| compound | symmetry | method | effective mass of electrons [m₀] |
|---|---|---|---|
| K4Li2AlGaP4 | I222 | HSE06 | 0.67 |